First-principles data

ωB97X-D3(BJ) predicts that the transition state of the gas-phase silylation Cu(iPr-amd) + SiH2Cl2 → Cu(SiHCl2) + HiPr-amd (singlet path; HiPr-amd: N,N'-diisopropylacetamidine, iPr-amd: N,N'-diisopropylacetamidinate) has a r(Cu–N) for the bond being broken of 1.88 Å, a Mayer bond order of the breaking Cu–N bond of 0.72, a r(H–Si) for the bond being broken of 1.69 Å, a Mayer bond order of the breaking H–Si bond of 0.74, a r(Cu–Si) for the bond being formed of 2.66 Å and a Mayer bond order (MBO) of the Cu–Si bond being formed of 0.17.